Simulation summary

| Compound | Symmetry | Functional | Computed band-gap energy [eV] |
|---|---|---|---|
| BaCaZnAs2 | Cmc21 | HSE06 hybrid DFT | 1.1 |